Calculated properties

m-HfO2 (111) slab in vacuum (P21/c, 6 cation layers), bare, 1 La_Hf + 1 H_i per 49 Å² cell, dopants in the second cation layer / one-shot HSE06 on r2SCAN+rVV10 orbitals and geometries (remark: not checked against measurements; the k-mesh can miss a band edge) / ionisation energy (face near the dopants) 7.30 eV / ionisation energy (far face) 7.59 eV / electron affinity (face near the dopants) 1.88 eV / electron affinity (far face) 2.16 eV / calculated band gap (counting any surface states) 5.4 eV
a free-standing (010) film of 5 cation layers cut from monoclinic (P21/c) Hf0.5Zr0.5O2, Hf and Zr in alternate planes, bare / r2SCAN+rVV10 (remark: the same calculation in HSE06 missed its lab check; the k-mesh can miss a band edge) / ionisation energy (from the bulk band edge, mean of both faces) 8.14 eV
freestanding Al2O3 thin film with (001) surfaces and 6 cation layers derived from the bulk θ structure (C2/m), 11.8 × 2.9 × 5.6 Å cell setting, -2% equibiaxial strain, adsorbate-free / HSE06 on r2SCAN+rVV10 geometries (remark: not checked against measurements; the k-mesh can miss a band edge) / ionisation energy (mean of both faces) 9.58 eV / electron affinity (mean of both faces) 4.50 eV
unsupported (100) nanosheet comprising 6 cationic layers of orthorhombic Pca21-Hf0.5Zr0.5O2, polar axis c, Hf and Zr in alternate planes, 1×2 cell, bare, doped with 1 Y for Hf and 1 interstitial H per 51 Å² cell, dopants in the outermost cation layer at the face with the lower vacuum level before doping / one-shot HSE06 on r2SCAN+rVV10 orbitals and geometries (remark: not checked against measurements; the doped film is only metastable; the k-mesh can miss a band edge) / ionisation energy (face with the higher vacuum level before doping) 8.36 eV / ionisation energy (face with the lower vacuum level before doping) 6.92 eV / electron affinity (face with the higher vacuum level before doping) 3.11 eV / electron affinity (face with the lower vacuum level before doping) 1.67 eV / calculated band gap (counting any surface states) 5.2 eV
unsupported (100) nanosheet comprising 6 cationic layers of orthorhombic Pca21-Hf0.5Zr0.5O2, polarization along c, layer-ordered Hf/Zr, 1×2 surface cell, clean faces, 2 Ga on Hf sites and 1 O vacancy per 51 Å², dopants in the second cation layer on the side whose vacuum level was lower in the undoped film / r2SCAN+rVV10 (remark: not checked against measurements; the doped film is only metastable; the k-mesh can miss a band edge) / ionisation energy (face with the higher vacuum level before doping) 7.59 eV / ionisation energy (face with the lower vacuum level before doping) 7.45 eV / electron affinity (face with the higher vacuum level before doping) 3.72 eV / electron affinity (face with the lower vacuum level before doping) 3.57 eV / calculated band gap (counting any surface states) 3.9 eV
substrate-free film of 10 cation layers cut parallel to (11-20) from a wurtzite-type ZnO crystal (P63mc), Cl substituted for O at 2 Cl per O, 1 O replaced per 29 Å² on each face / one-shot HSE06 on r2SCAN+rVV10 orbitals and geometries (remark: not checked against measurements; the k-mesh can miss a band edge) / ionisation energy (mean of both faces) 7.55 eV / electron affinity (mean of both faces) 4.71 eV / calculated band gap (counting any surface states) 2.8 eV
isolated slab of 5 cation layers cut parallel to the (001) plane of β-Ga2O3 (space group C2/m), clean slab, indexed to a 12.2 × 3.0 × 5.8 Å bulk cell / one-shot HSE06 on r2SCAN+rVV10 orbitals and geometries (remark: this method missed its lab check; the k-mesh can miss a band edge) / ionisation energy (from the bulk band edge, face with the higher vacuum level) 10.52 eV
isolated slab with 6 metal-atom layers built from bulk non-polar Pbcn ZrO2 in the (010) orientation, planes indexed using lattice constants 5.0, 5.6, 5.2 Å, after adsorption of 1 H2O on each face of the 26 Å² cell / HSE06 on r2SCAN+rVV10 geometries (remark: not checked against measurements; the Pbcn crystal isn't quite a minimum; it may have no barrier to the lower form; sensitive to the arrangement of H; only metastable; the k-mesh can miss a band edge) / ionisation energy (mean of both faces) 8.23 eV / electron affinity (mean of both faces) 2.27 eV / calculated band gap (counting any surface states) 6.0 eV
unsupported (001) nanosheet comprising 6 cationic layers of orthorhombic Pca21-ZrO2, c-axis polarization, (1×2) surface cell, passivated with 2 OH⁻ at the positive polar face and 2 H⁺ at the negative polar face, 1 Al on Zr sites plus 1 F on O sites in a 53 Å² cell, dopants in the top cation layer at the positive polar face / one-shot HSE06 on r2SCAN+rVV10 orbitals and geometries (remark: not checked against measurements; sensitive to the arrangement of H; the k-mesh can miss a band edge) / ionisation energy (polarization's positive face) 7.50 eV / ionisation energy (polarization's negative face) 6.68 eV / electron affinity (polarization's positive face) 2.12 eV / electron affinity (polarization's negative face) 1.29 eV / calculated band gap (counting any surface states) 5.4 eV
a free-standing (110) film of 8 cation layers cut from cubic (fluorite, Fm-3m) CeO2, at +2% biaxial strain, bare / one-shot HSE06 on r2SCAN+rVV10 orbitals and geometries (remark: this method missed its lab check; the k-mesh can miss a band edge) / ionisation energy (from the bulk band edge, mean of both faces) 6.05 eV
a free-standing (010) film of 6 cation layers cut from antipolar orthorhombic (Pbca) HfO2, indexed on a 10.0 × 5.2 × 5.0 Å cell, with 2 × (O replaced by 2 F) on each face per 50 Å² cell / r2SCAN+rVV10 (remark: the same calculation in HSE06 missed its lab check; the k-mesh can miss a band edge) / ionisation energy (from the bulk band edge, mean of both faces) 8.37 eV
free-standing (100)-cut membrane of rutile-structured SnO2 (P42/mnm) comprising 6 cationic layers, 2 O per face swapped for 2 F each, both faces, 2×1 cell of area 30 Å² / one-shot HSE06 on r2SCAN+rVV10 orbitals and geometries (remark: this method missed its lab check; the k-mesh can miss a band edge) / ionisation energy (from the bulk band edge, mean of both faces) 10.68 eV
unsupported (100) nanosheet comprising 6 cationic layers of orthorhombic Pca21-HfO2, P ∥ c, bare 1×2 slab cell, 1 Ca-for-Hf substitution(s) and 1 O vacancy per 51 Å², dopants mid-film / r2SCAN+rVV10 (remark: not checked against measurements; the doped film is only metastable; the k-mesh can miss a band edge) / ionisation energy (face with the higher vacuum level) 7.67 eV / ionisation energy (face with the lower vacuum level) 7.14 eV / electron affinity (face with the higher vacuum level) 3.86 eV / electron affinity (face with the lower vacuum level) 3.33 eV / calculated band gap (counting any surface states) 3.8 eV
unsupported (111) nanosheet comprising 6 cationic layers of orthorhombic Pca21-HfO2, polar axis c, 1 OH⁻ on the positive face and 1 H⁺ on the negative face, with 2 Y for Hf and 1 O vacancy per 45 Å² cell, dopants in the outermost cation layer at the negative face / one-shot HSE06 on r2SCAN+rVV10 orbitals and geometries (remark: not checked against measurements; includes a lasting rearrangement of the host; sensitive to the arrangement of H; the k-mesh can miss a band edge) / ionisation energy (polarization's positive face) 7.28 eV / ionisation energy (polarization's negative face) 5.73 eV / electron affinity (polarization's positive face) 2.57 eV / electron affinity (polarization's negative face) 1.02 eV / calculated band gap (counting any surface states) 4.7 eV